DFT results

Crystal  Symmetry  System  Method  Remark  Result
Ta3Si2  P4/mbm  As substituting for Si, 1 in 12  r2SCAN  -  lattice parameter along the a axis 6.686 angstrom; cell parameter along the c axis 3.513 angstrom; ⟨d⟩ from the doped site to its 9 NNs 2.656 angstrom; atomic volume change ΔΩ/Ω0 0.528 %
As5Ga4In2Sb  Pm, no. 6  neutral arsenic monovacancy (VAs) (site 4 of 5), 48-atom simulation cell  HSE06  -  calculated width of the largest electronic gap close to EF 0.360 eV; calculated highest occupied to lowest unoccupied eigenvalue gap 0.000 eV
Mo2GaC MAX phase  P63/mmc  Nb substituting for Mo, 1 in 16  HSE06  -  density of states within about 0.4 eV of the Fermi energy 0.443 states/eV per atom
silver nickelate(001) surface  C2/c, no. 15  9.9-Å-thick slab  HSE06  doubtful  calculated electronic band gap 1.02 eV
CoFe6Ni3  P4mm, no. 99  -  EAM (force field)  -  bulk modulus B0 133 GPa
CsO8RbSe2Sr  R3m, no. 160  -  PBEsol  -  CBM effective mass 0.50 m_e
Fe2Ru2V3(0001) surface  R-3m, no. 166  17.7-Å-thick slab  PBEsol  -  calculated electronic band gap 0.00 eV
NbO6SnTa  Cm, no. 8  neutral oxygen monovacancy (VO) (site 6 of 6), 27-atom simulation cell  r2SCAN50  -  calculated width of the largest electronic gap close to EF 4.276 eV; calculated highest occupied to lowest unoccupied eigenvalue gap 4.276 eV
TiCu5Au4  C2/m  -  r2SCAN  -  mean atomic volume 14.4 Å³/atom
Cl6In2RbSc  R3, no. 146  substitutional zinc on the indium site (ZnIn) (site 2 of 2), sublattice concentration 1/6  HISS  doubtful  calculated width of the largest electronic gap close to EF 1.567 eV
MoNi3  P6_3/mmc, no. 194  neutral nickel monovacancy (VNi), 24-atom supercell, Ni-rich conditions  r2SCAN  -  defect formation energy 1.72 eV
I2KTl  R-3m, no. 166  -  PBEsol  -  calculated electronic band gap 2.85 eV
AuRh3Y4  P4/mmm, no. 123  neutral rhodium monovacancy (VRh) (site 1 of 2), pure-element reservoirs, 32-atom supercell  PET-OMAD-S (machine-learned potential)  -  defect formation energy 1.66 eV
U2Rh2In  P4/mbm  Pt substituting for Rh, 25% Pt  PBEsol  -  density of states within about 0.4 eV of the Fermi energy 2.296 states/eV per atom; DOS spin polarization near EF 52.87 %; total magnetization of the cell 5.582 μ_B; highest spin magnetic moment among all atomic sites 1.325 μ_B
Cu2Pd3W(110) surface  P4/mmm, no. 123  5.9-Å-thick slab  r2SCAN  -  E_vac − EF 4.76 eV
As32Cd15Mn  I222, no. 23  -  LDA  -  highest spin magnetic moment among all atomic sites 4.639 μ_B